First-principles data

r2SCAN+rVV10+SOC gives the Ru-Rh compound RuRh4 in C2/m a calculated electronic band gap of 0.00 eV. vdW-DF3-opt2 gives the (100) surface of YZn2Ga2 in I4/mmm (8.1 Å film) a calculated electronic band gap of 0.00 eV. r2SCAN+D3(BJ) gives the (110) surface of RuRhAlSi in F-43m (8.3 Å film) a calculated electronic band gap of 0.00 eV. HSE06 gives the (100) face of barium manganese germanide BaMn2Ge2 in I4/mmm (thickness t = 4.0 Å) a calculated electronic band gap of 0.00 eV. HSE06 predicts that PbS2SeSn2 in Cmc21 has a calculated electronic band gap of 0.53 eV. r2SCAN gives the (100) face of Ti-Ta-W-Mo compound TiTa2W2Mo4 in C2/m (thickness t = 12.8 Å) a calculated electronic band gap of 0.00 eV. HSE06 predicts that the (001) face of Ba-Cu-Ga compound Ba8CuGa2 in C2/m (thickness t = 15.0 Å) has a calculated electronic band gap of 0.00 eV. PBEsol predicts that a thin film exposing the (010) face of Ag-Au-Cu-Sn compound AgAuCuSn (thickness ≈ 9 Å, indices referred to the ordered cell, Pd substituted for the outermost Ag) has a calculated electronic band gap of 0.00 eV. HSE06 predicts that the (11-20) face of CScTeY in P63mc (thickness t = 7.3 Å) has a calculated electronic band gap of 2.19 eV. HSE06 gives the Au-In-Bi compound AuIn8Bi2 in C2/m a calculated electronic band gap of 0.00 eV. PBEsol gives the (110) surface of Pb6S5 in C2/m (5.9 Å film) a calculated electronic band gap of 0.00 eV. PBEsol predicts that the (0001) face of Mg-Pd-Al compound Mg2PdAl in P63/mmc (thickness t = 4.3 Å) has a calculated electronic band gap of 0.00 eV.